Calculated properties

We ran hybrid DFT (HSE06) on orthorhombic K3TaNb2O9 (Cmm2, orthorhombic) and found that its magnetic moment is 0.0 μB per atom.

We ran DFT (r2SCAN) on rhombohedral Y3Pd4 (R-3, rhombohedral) and found that its magnetic moment is 0.0 μB per atom.

We ran B3LYP on rhombohedral BiRh15(BO3)16 (R-3, rhombohedral) and found that its magnetic moment is 0.0 μB per atom.

We ran r2SCAN+U on KMo2(PO4)3 (C2) and found that its magnetic moment is 0.0 μB per atom.